MgZnO2 [R-3m]; AM05; E − E(Cm) -50.97 meV/atom